PbFCl-type BaFCl, +1.6% biaxial strain in the (001) plane
functional: PBE
static dielectric constant: 10.8

silica (SiO2) (C2/c), -1.5% uniaxial strain along [010]
functional: PBEsol
static dielectric constant: 4.1
expt.: unstrained SiO2 (amorphous, vitreous silica): static permittivity 3.75